Computed values

formula; system; functional; remark; dopant or impurity segregation energy, bulk Rh substitutional site as zero (negative if trapped) [eV]
Mo at the Σ3 (112)[1-10] symmetric tilt grain boundary in fcc Rh; substituting for Rh 0.5 Å from the boundary plane, one solute atom per 0.71 nm²; DFT-r2SCAN; this method missed its lab check; 0.19